First-principles data

VMo4GeSi2 (C2/c), Al substituting for Ge, 1 in 4 / DFT-r2SCAN / density of states within about 0.4 eV of the Fermi level: 0.571 states/eV per atom
lanthanum manganese nitride (La3Mn2N5) (No. 71) / DFT (LDA) (remark: not the ground state) / density of states within about 0.2 eV of the Fermi level: 0.500 states/eV per atom / spin polarisation near the Fermi level: 45.22 % / largest spin moment on one atom: 2.204 μB
Ca2Ni intermetallic (No. 62) / BEEF-vdW / density of states within about 0.4 eV of the Fermi level: 0.843 states/eV per atom
Hf8Zn11GaAl12 (Fmmm) / DFT-r2SCAN (remark: doubtful: the average over energy may be far from the value at the Fermi level itself, and can even change the other way) / density of states within about 0.4 eV of the Fermi level: 0.262 states/eV per atom
barium iridium oxide (BaIrO3) (No. 15) / r²SCAN+rVV10 / energy of formation: -1.85 eV/atom
tantalum tin oxide (Ta2SnO6) (No. 15), Cr_Ta, site fraction 1/8 / DFT-r2SCAN (remark: doubtful) / substitution energy: 5.01 eV
TiNi2Si2 (P4/nmm), (100) surface, 3.6 Å film / DFT-r2SCAN / surface energy: 1.92 J/m2
barium cobalt silicide (BaCoSi2), film, in (100) orientation,, thickness ≈ 10 Å, indices referred to the ordered cell, Sr substituted for the outermost Ba / DFT-r2SCAN / density of states within about 0.2 eV of the Fermi level: 0.679 states/eV per atom
RuNiGaAl intermetallic (No. 47), Sn_Al, 25% Sn substitution / DFT-r2SCAN / lattice constant a: 3.039 Å / lattice constant b: 4.169 Å / lattice constant c: 4.131 Å / mean distance from the doped site to its 8 nearest neighbours: 2.613 Å / change in volume per atom: 3.754 %
palladium germanide (Pd2Ge) (No. 139), neutral V_Pd, Pd-rich limit, 24-atom supercell / mBEEF (remark: doubtful: it includes the strain energy of another functional's geometry) / defect formation energy: 1.74 eV
Nb4SnC2P (P-6m2) / DFT-r2SCAN / volume: 14.8 Å³/atom
ordered Cd0.375Zn0.625O (No. 6) / SevenNet-l3i5 (machine-learned potential) / volume: 14.0 Å³/atom
strontium nickel fluoride (SrNiF6) (No. 166), (11-20) slab, thickness t = 10.7 Å / LDA+U (remark: doubtful: it includes the strain energy of another functional's geometry) / surface energy: 0.35 J/m2
neodymium aluminum germanide (NdAl2Ge2) (No. 164) / SevenNet-l3i5 (machine-learned potential) / energy of formation: -0.45 eV/atom
PtSbSe (No. 198), (001) slab, thickness t = 12.7 Å / DFT-PBEsol / mean distance to the nearest neighbour: 2.580 Å / distance between the film's outermost nuclei: 11.18 Å / shortest distance between two atoms: 2.520 Å
FeCo3 intermetallic (No. 164), (10-10) slab, thickness t = 6.4 Å / DFT-PBEsol / density of states within about 0.2 eV of the Fermi level: 1.106 states/eV per atom / spin polarisation near the Fermi level: -58.80 % / largest spin moment on one atom: 2.757 μB
cesium zinc indium chloride (CsZnInCl6) (No. 149) / DFT-r2SCAN / calculated smallest direct gap: 4.386 eV
pyrite-type FeTe2 (Pa-3), (001) surface, 15.4 Å film / HISS (remark: doubtful: this k-mesh is coarse for a metal) / ionization energy: 5.96 eV
TaNb4Cu4Si4 (I4/m), neutral Nb vacancy, 26-atom cell, from the pure elements / DFT (LDA) (remark: doubtful: it includes the strain energy of another functional's geometry) / defect formation energy: 3.98 eV
RaCrS2 (P4/nmm), As substituting for S (6-fold site), 1 in 16 / DFT-r2SCAN / density of states within about 0.4 eV of the Fermi level: 0.212 states/eV per atom / spin polarisation near the Fermi level: 99.00 % / net spin moment of the cell: 31 μB / largest spin moment on one atom: 3.637 μB
Mn6FeCo5 (Immm) / DFT-PBEsol / volume: 11.0 Å³/atom
neodymium yttrium sulfide (NdY3S6) (No. 11) / HISS / net moment: 0.30 μB/atom
SrPd4In6 intermetallic (No. 121) / DFT-HSE06 / calculated band gap: 0.00 eV
RhAuP2O8 (No. 12) / PBEsol+DMFT / largest lasting moment of a d shell in the paramagnet: 0.000 μB / largest instantaneous moment of a d shell: 1.052 μB